Simulation summary

Within DFT (PBE), the Re-Ni-Sn compound Re₂NiSn (Ama2, orthorhombic) is found to have a formation enthalpy of 0.29 eV per atom.

Co3PdTe4 (P2/m) (-2.4% biaxial strain in the (100) plane) was studied in MACE-MPA-0 (machine-learned potential), where its cell volume per atom equals 18.5 Å3/atom.

PdNi₃Ge₄ (palladium nickel germanide) (Pm, monoclinic) (-0.8% uniaxial strain parallel to [100]) was studied in revPBE, where its computed E_g equals 0.00 eV.

InGaPAs (P-4m2) (-0.75% biaxial strain in the (001) plane) was studied in LAK, where its effective mass of electrons equals 0.08 mₑ.